Computed values

[r²SCAN] Ba₂Cu₃MgSb₄ [P4̄m2, #115]: mean atomic volume = 25.0 A^3/atom
[EAM (force field)] Al₄CoCuTi₄ [P4mm, #99], superlattice, 2/2 stacking: mean atomic volume = 16.1 A^3/atom
[SevenNet-l3i5 (machine-learned potential)] NbNi [P4/mmm, #123] (remark: doubtful: it relaxed to a cell whose proportions differ from the given one's by over 8%): mean atomic volume = 14.5 A^3/atom
[PET-OMat-S (machine-learned potential)] Ba₃Ca₄Sn₄Sr [Pm, #6]: mean atomic volume = 37.7 A^3/atom
[GGA-PBEsol] NiPtRuV [Pmmm, #47]: mean atomic volume = 12.8 A^3/atom
[PBEsol+D3] SSeSn [P3m1, #156], superlattice, 2/2 stacking (remark: doubtful: it relaxed to a cell whose proportions differ from the given one's by over 8%): mean atomic volume = 23.3 A^3/atom
[SG4] P₂ScZr [R3̄m, #166]: mean atomic volume = 17.9 A^3/atom
[PET-MAD-S 1.6 (machine-learned potential)] CaHMgSb [P6̄m2, #187]: mean atomic volume = 20.7 A^3/atom